First-principles data

Task: estimate the r2SCAN meta-GGA result for Ba₃Al₂C₃ (space group P6̄2m).
Answer: electric field gradient V_zz at the Al site 5.33 10²¹ V/m², η_Q(Al) 0.00 and NQCC of ²⁷Al 18.90 MHz